Computed values

Formula; Symmetry; Theory; net spin moment [μ_B/atom]
orthorhombic NiPd2F6; Pbca, No. 61; r²SCAN+U+rVV10; 0.00
monoclinic Nb3In6Si; P2/m, No. 10; r²SCAN; 0.00